DFT results

| Crystal | System | Functional | Remark | ¹⁷O QCC (C_Q) [MHz] |
|---|---|---|---|---|
| amorphous InGaZnO4 of low density (4.75 g/cm³) | O atom (bonded to 1 In, 1 Ga and 1 Zn; 2.32 Å from the defect) at interstitial H (charge -1; as a hydroxyl; nearest metals In at 2.5 Å, Zn at 2.5 Å, In at 2.8 Å, Ga at 2.9 Å and In at 3.0 Å) | HSE06 on r2SCAN geometries | such values missed their lab check; a learned potential made the glass; metals trap two of the electrons, and in HSE06 such forms are almost never as stable as charge +1 | 5.37 |